DFT results

- KZn4P3 (R-3m, #166), Se replacing P (6-fold site), 1/12 substitution: MACE-MPA-0 (machine-learned potential) substitution energy -0.4 eV
- Ti2ZnAl3 (P2/m, #10): PET-OMAD-S (machine-learned potential) volume 15 Å³ per atom